Calculated properties

We ran HSE06 on a (101) slab of tetragonal WO3 in P4/ncc (6.6 Å film) and found that its theoretical smallest direct gap is 3.688 eV. As measured, bulk WO3 (P21/c) has a smallest direct gap of 3.5 eV (direct optical gap, photoelectrochemical).

When a (10-10) slab of Mg4AuZn3 in R-3m (6.6 Å film) is calculated with r2SCAN, the mean NN distance is 2.735 Å, the film thickness t from the outermost nuclear positions is 5.692 Å and the shortest interatomic distance is 2.612 Å.

We ran PET-OMat-S (machine-learned potential) on a (001) slab of Ti3Rh2Pt2 in C2/m (18.8 Å film) and found that its γ_surf is 1.8 J/m².

We ran HISS on La2Pt3AgSn4 in P-4m2 and found that its density of states within about 0.4 eV of the Fermi energy is 0.330 states/eV per atom.